First-principles data

Formula; Space group; Functional; Remark; Volume [Å³/atom]
SrNiCl6; R-3; LDA+U; -; 21.6
Nb10Ge7; P-31m; SCAN+rVV10; -; 16.4
CoNiAu2Sn8; Fmmm; r2SCAN; -; 22.4
Ti3S3SeTe2; Cm; r2SCAN+D3(BJ); -; 22.9
zeta-Mn2N; Pbcn; HSE03; doubtful: it relaxed to a cell whose proportions differ from the given one's by over 8%; 13.5
CsBe4As2P; C2/m; SevenNet-0 (machine-learned potential); -; 18.2
WHfS4; P-6m2; rev-vdW-DF2; -; 19.7
WRu6Ti5; Cmmm; HSEsol; -; 14.0